Computed values

formula  system  functional  remark  common logarithm of the net per-site reaction rate in s⁻¹ at 150 °C, competition from other reactions ignored  common logarithm of the net per-site reaction rate in s⁻¹ at 250 °C, competition from other reactions ignored  common logarithm of the net per-site reaction rate in s⁻¹ at 350 °C, competition from other reactions ignored  common logarithm of the net per-site reaction rate in s⁻¹ at 450 °C, competition from other reactions ignored
a-HfO₂ with a surface OH coverage of 6.7 per nm²  reaction C4H10O3P* + H* → C4H10 + HO3P* at a full inhibitor layer of butylphosphonic acid (bound by BuPO3H2 + OH* → PC4H10O3* + H2O; 3.3 per nm²), cell footprint 1.19 nm²  transition-state theory on r2SCAN+rVV10  this method missed its lab check on layers' densities and losses; one patch of a glass that a learned potential made; other bonds change too; the loss may only thin the layer; with estimated vibrations  -28.1  -20.1  -14.6  -10.7